DFT results

alpha-Si3N4 (space group P31c), Cd on Si's site, on the 6c site with 4 N neighbours at a mean 1.73 Å by r2SCAN meta-GGA => Bader charge of the Cd atom (defect charge 0) 1.14 e, Bader charge of the Cd atom (defect charge -2) 1.09 e